DFT results

Task: estimate the HISS result for orthorhombic Sn3Rh3Zr3Li2Na [No. 44] (at 12 gigapascals).
Answer: calculated minimum direct energy gap 2.062 eV